Simulation summary

At the DFT (r2SCAN) level, a neutral V-on-Ti antisite (site 1 of 3) in Hf2Ti3VN6 [Pm] (24-atom cell, from the pure elements) (remark: doubtful) shows a formation energy of 1.35 eV.
According to MACE-MPA-0 (machine-learned potential), Th₂NSbO [I4̄m2] has a volume of 20.9 Å³ per atom.
According to PET-OMAD-S (machine-learned potential), the (010) surface of NbCoB2 [Pnma] (4.7 Å film) has a surface energy of 3.32 J/m².
At the DFT-PBEsol level, Sc₅Ru₄Ga [P4/mmm] shows a formation energy of -0.57 eV per atom.